Calculated properties

crystal, symmetry, case, theory, remark, result, lab value
magnesium chromium oxide (Mg₃Cr₂O₈), Cmce, -, r²SCAN+U, -, atomic volume 11 Å^3/atom, -
silver tantalum telluride (Ag₃TaTe₄), I4̄2m, -, HSE06, -, calculated electronic band gap 0.9 eV, -
scandium palladium boride (ScPdB₃), Cmcm, (010) surface plane, r²SCAN, "on (010), O next to Pd, H to B", "E_a(H₂O(g) dissociative adsorption, r2SCAN) 0.69 eV; r2SCAN E_act for H₂O_ads dissociation 1.14 eV; r2SCAN transition-state energy for H₂O dissociation 0.69 eV; final-state energy for H₂O dissociation onto adjacent sites (r2SCAN) -0.01 eV", -
Fe5 H30 Mg6 Mn3 V1, P1, neutral manganese vacancy, r²SCAN, -, ΔM_tot per vacancy 5 Bohr magnetons, -
palladium lead tin germanide (Pd₃PbSnGe), Pnma, -, r²SCAN, -, atomic volume 19 Å^3/atom, -
Ni2Ga2Al, P-3m1, "(02-21) surface, no spin", r²SCAN, -, E_vac − E_F 4.3 eV, -
CsZnScSe2S, Cmcm, -, r²SCAN, -, crystal density 4.45 g/cm³; E_hull (compound itself excluded from the hull) 1 meV/atom; atomization energy per atom 3.96 eV/atom, -
intermetallic CoGa₂, Fddd, -, r²SCAN, -, atomic volume 13 Å^3/atom, -
Al1 N4 P1 Zn2, Pc, (210) surface plane, r²SCAN, -, surface energy per unit area 2.1 J m⁻², -
barium dysprosium copper selenide (BaDyCuSe₃), Cmcm, -, r²SCAN+rVV10, -, atomic volume 25 Å^3/atom, -
LaRuPtSi2, P4/nmm, -, r²SCAN, -, average energy of a set of vacancies 1.68 eV, -
MgO, P63/mmc, -, HSE06, -, calculated electronic band gap 5.9 eV, "MgO (rock salt, Fm-3m): band gap 7.7 eV"
Ag2InGaTe2Se2, C2, -, r²SCAN+rVV10, -, ΔH_f -0.4 eV/atom, -
As1 B7 P6, R3, -, r²SCAN, -, ΔH_f -0.4 eV/atom, -
strontium niobium oxide (Sr₃Nb₄O₁₂), Im3̄, -, r²SCAN, -, atomic volume 13 Å^3/atom, -
magnesium mercury iodide (Mg₂HgI₆), P1̄, -, HSE06, -, calculated E_g (direct) 3.70 eV; crystal density 3.66 g/cm³; E_hull (compound itself excluded from the hull) 19 meV/atom, -
Sc6B8NF, P21/m, -, r²SCAN, -, net spin moment 0.0 μB per atom, -
As1 Be4 I2 P1, I4̄2m, -, r²SCAN+rVV10, -, K_0 58 GPa, -
As1 B4 P3, P4̄3m, -, HSE06, -, calculated electronic band gap 1.9 eV, -
indium gallium nitride (In₁₅GaN₁₆), P4̄2m, -, r²SCAN+rVV10, -, crystal density 6.88 g/cm³; E_hull (compound itself excluded from the hull) 21 meV/atom; atomization energy per atom 3.88 eV/atom, -
B2 F8 Sn1, C2/m, -, r²SCAN+rVV10, -, net spin moment 0.0 μB per atom, -
Ge4 Mg1 Te2, R3̄m, -, r²SCAN+rVV10, -, net spin moment 0.0 μB per atom, -
holmium protactinium oxide (HoPaO₄), I4₁/amd, -, HSE06, -, atomic volume 13 Å^3/atom, -
Al3BC3, P63/mmc, -, r²SCAN, -, K_0 159 GPa, Al3BC3 (phase not stated): bulk modulus 123 GPa (ceramic)